Simulation summary

Within HLE16, a (010) slab of TlHfS2F (P2_1/m, No. 11) (slab thickness = 7.3 Å) is found to have an EA of 4.57 eV. A (100) slab of Cu2InGaSe2Te2 (C2, No. 5) (slab thickness = 8.8 Å) was studied in PBEsol, where its EA equals 3.95 eV. Within PBEsol, a (100) slab of CaTi2WO8 (C2/m, No. 12) (slab thickness = 7.0 Å) is found to have an EA of 4.53 eV. A (100) slab of Sc2InN3 (P4/nmm, No. 129) (slab thickness = 9.6 Å) was studied in TASK, where its EA equals 2.70 eV. A (0001) thin film of LaBr3 (around 11 angstroms thick, outermost bromine swapped out for iodine) was studied in TASK, where its EA equals 3.03 eV. The (10-11) surface of Li2CaAg2As2 (R-3m) (11.2 Å film) was studied in r²SCAN, where its EA equals 3.23 eV. Within WC, a (001) slab of cubic ZnO2 (slab thickness = 7.3 Å) is found to have an EA of 3.16 eV. Within r²SCAN, a (100) slab of Al5P2AsSb2 (Imm2, No. 44) (slab thickness = 4.1 Å) is found to have an EA of 3.61 eV. Within PBEsol, a (001) slab of InHBr (C2/m, No. 12) (slab thickness = 13.4 Å) is found to have an EA of 2.95 eV. A two-dimensional structure of Bi2O2ClBr (P4mm, No. 99) (2 monolayers) was studied in vdW-DF-cx, where its EA equals 4.96 eV. Within r²SCAN, substitutional iodine on the bromine site (next to 3 Mn) in a sheet of PbMn2Br6 (substitution level 1/18) is found to have an EA of 3.69 eV. Within r²SCAN, a (110) film of BaPdS2 (about 11 Å thick, with Pb for the outermost Ba) is found to have an EA of 4.05 eV.